r2SCAN predicts that chalcopyrite MgSiN2 (I-42d) has a mean onsite force constant of the magnesium atoms of 181 N/m, a mean onsite force constant of the silicon atoms of 553 N/m and a mean onsite force constant of the nitrogen atoms of 368 N/m.
r2SCAN gives SrTiIrO6 (P312) a mean onsite force constant of the strontium atoms of 92 N/m, a mean onsite force constant of the titanium atoms of 254 N/m, a mean onsite force constant of the iridium atoms of 725 N/m and a mean onsite force constant of the oxygen atoms of 211 N/m.
r2SCAN gives Mg2CrN3 (Cmc21) a mean onsite force constant of the magnesium atoms of 155 N/m, a mean onsite force constant of the chromium atoms of 541 N/m and a mean onsite force constant of the nitrogen atoms of 259 N/m.
r2SCAN gives V2C (P-3m1) a mean onsite force constant of the vanadium atoms of 267 N/m and a mean onsite force constant of the carbon atoms of 308 N/m.
r2SCAN+U gives Ca2CoTeO6 (P2_1/c) a mean onsite force constant of the calcium atoms of 129 N/m, a mean onsite force constant of the cobalt atoms of 157 N/m, a mean onsite force constant of the tellurium atoms of 752 N/m and a mean onsite force constant of the oxygen atoms of 203 N/m.
r2SCAN+rVV10 gives C4H14MnN8O6 (P-1) a mean onsite force constant of the manganese atoms of 145 N/m, a mean onsite force constant of the carbon atoms of 824 N/m, a mean onsite force constant of the oxygen atoms of 530 N/m, a mean onsite force constant of the nitrogen atoms of 599 N/m and a mean onsite force constant of the hydrogen atoms of 242 N/m.
r2SCAN+rVV10 predicts that TcCl3 (C2/m) has a mean onsite force constant of the technetium atoms of 310 N/m and a mean onsite force constant of the chlorine atoms of 119 N/m.
r2SCAN predicts that CaMgIn4S8 (R3m) has a mean onsite force constant of the calcium atoms of 125 N/m, a mean onsite force constant of the magnesium atoms of 77 N/m, a mean onsite force constant of the indium atoms of 119 N/m and a mean onsite force constant of the sulfur atoms of 113 N/m.
r2SCAN+rVV10 predicts that LuBiCl6 (C2) has a mean onsite force constant of the lutetium atoms of 166 N/m, a mean onsite force constant of the bismuth atoms of 143 N/m and a mean onsite force constant of the chlorine atoms of 68 N/m.
r2SCAN predicts that NaYRuH6 (F-43m) has a mean onsite force constant of the sodium atoms of 57 N/m, a mean onsite force constant of the yttrium atoms of 133 N/m, a mean onsite force constant of the ruthenium atoms of 502 N/m and a mean onsite force constant of the hydrogen atoms of 85 N/m.
r2SCAN+rVV10 gives Ba2GeTe5 (Cm) a mean onsite force constant of the barium atoms of 38 N/m, a mean onsite force constant of the germanium atoms of 152 N/m and a mean onsite force constant of the tellurium atoms of 75 N/m.
r2SCAN+U gives Ag4Ni3Sb2O10 (C2/m) a mean onsite force constant of the silver atoms of 128 N/m, a mean onsite force constant of the nickel atoms of 214 N/m, a mean onsite force constant of the antimony atoms of 558 N/m and a mean onsite force constant of the oxygen atoms of 223 N/m.
r2SCAN predicts that UO2Cl2 (Pnma) has a mean onsite force constant of the uranium atoms of 670 N/m, a mean onsite force constant of the oxygen atoms of 253 N/m and a mean onsite force constant of the chlorine atoms of 74 N/m.
r2SCAN predicts that Ba2Cu3VS6 (C2/c) has a mean onsite force constant of the barium atoms of 38 N/m, a mean onsite force constant of the copper atoms of 79 N/m, a mean onsite force constant of the vanadium atoms of 376 N/m and a mean onsite force constant of the sulfur atoms of 127 N/m.
r2SCAN gives Na3LiP2O7 (C222_1) a mean onsite force constant of the sodium atoms of 50 N/m, a mean onsite force constant of the lithium atoms of 83 N/m, a mean onsite force constant of the phosphorus atoms of 1036 N/m and a mean onsite force constant of the oxygen atoms of 348 N/m.
r2SCAN predicts that SrAu2Al2 (P4/nmm) has a mean onsite force constant of the strontium atoms of 69 N/m, a mean onsite force constant of the gold atoms of 85 N/m and a mean onsite force constant of the aluminum atoms of 92 N/m.
r2SCAN gives CuCrTeO6 (P42nm) a mean onsite force constant of the copper atoms of 237 N/m, a mean onsite force constant of the chromium atoms of 332 N/m, a mean onsite force constant of the tellurium atoms of 586 N/m and a mean onsite force constant of the oxygen atoms of 221 N/m.
r2SCAN+rVV10 gives In2PaBr6 (P2_1/c) a mean onsite force constant of the indium atoms of 17 N/m, a mean onsite force constant of the protactinium atoms of 206 N/m and a mean onsite force constant of the bromine atoms of 51 N/m.
r2SCAN gives SrMg2(PO4)2 (P-3) a mean onsite force constant of the strontium atoms of 96 N/m, a mean onsite force constant of the magnesium atoms of 220 N/m, a mean onsite force constant of the phosphorus atoms of 1051 N/m and a mean onsite force constant of the oxygen atoms of 351 N/m.
r2SCAN gives NiAs-type MnSe (P63/mmc) a mean onsite force constant of the manganese atoms of 60 N/m and a mean onsite force constant of the selenium atoms of 96 N/m.
r2SCAN+rVV10 predicts that C4H2O3 (P2_12_12_1) has a mean onsite force constant of the carbon atoms of 837 N/m, a mean onsite force constant of the hydrogen atoms of 231 N/m and a mean onsite force constant of the oxygen atoms of 479 N/m.
r2SCAN predicts that ordered ZnSn0.5Si0.5N2 (Pmn2_1) has a mean onsite force constant of the zinc atoms of 163 N/m, a mean onsite force constant of the tin atoms of 365 N/m, a mean onsite force constant of the silicon atoms of 515 N/m and a mean onsite force constant of the nitrogen atoms of 309 N/m.
r2SCAN gives Y2CuAuO4 (P-6m2) a mean onsite force constant of the yttrium atoms of 213 N/m, a mean onsite force constant of the copper atoms of 184 N/m, a mean onsite force constant of the gold atoms of 176 N/m and a mean onsite force constant of the oxygen atoms of 197 N/m.
r2SCAN+rVV10 gives BiGaAl2S6 (C2/c) a mean onsite force constant of the bismuth atoms of 117 N/m, a mean onsite force constant of the gallium atoms of 180 N/m, a mean onsite force constant of the aluminum atoms of 198 N/m and a mean onsite force constant of the sulfur atoms of 139 N/m.
r2SCAN predicts that CaCu3O4 (Pm-3n) has a mean onsite force constant of the calcium atoms of 155 N/m, a mean onsite force constant of the copper atoms of 210 N/m and a mean onsite force constant of the oxygen atoms of 174 N/m.
r2SCAN+rVV10 predicts that Al2BiP (I-42d) has a mean onsite force constant of the aluminum atoms of 144 N/m, a mean onsite force constant of the bismuth atoms of 144 N/m and a mean onsite force constant of the phosphorus atoms of 175 N/m.
r2SCAN gives Sc4Rh7Ge6 (Im-3m) a mean onsite force constant of the scandium atoms of 91 N/m, a mean onsite force constant of the rhodium atoms of 190 N/m and a mean onsite force constant of the germanium atoms of 170 N/m.
r2SCAN gives AgMgRuF6 (P-31c) a mean onsite force constant of the silver atoms of 56 N/m, a mean onsite force constant of the magnesium atoms of 176 N/m, a mean onsite force constant of the ruthenium atoms of 538 N/m and a mean onsite force constant of the fluorine atoms of 118 N/m.
r2SCAN gives CaZr2TeO8 (Cmmm) a mean onsite force constant of the calcium atoms of 181 N/m, a mean onsite force constant of the zirconium atoms of 340 N/m, a mean onsite force constant of the tellurium atoms of 699 N/m and a mean onsite force constant of the oxygen atoms of 218 N/m.
r2SCAN+rVV10 gives SnS (P-1) a mean onsite force constant of the tin atoms of 77 N/m and a mean onsite force constant of the sulfur atoms of 81 N/m.
r2SCAN+rVV10 predicts that Ba3Sr3As4P2 (P-62m) has a mean onsite force constant of the barium atoms of 78 N/m, a mean onsite force constant of the strontium atoms of 69 N/m, a mean onsite force constant of the arsenic atoms of 89 N/m and a mean onsite force constant of the phosphorus atoms of 91 N/m.
r2SCAN predicts that Eu5Ru2O12 (C2/m) has a mean onsite force constant of the europium atoms of 197 N/m, a mean onsite force constant of the ruthenium atoms of 501 N/m and a mean onsite force constant of the oxygen atoms of 165 N/m.